According to GFN1-xTB (tight binding), orthorhombic copper magnesium chloride (Cu2MgCl4) (Aem2) (pressurized to 1 GPa) has a mean atomic volume of 22 A^3/atom.
At the r2SCAN+rVV10 level, VReSe4 (Cm) (at 6 GPa) shows a mean atomic volume of 18 A^3/atom.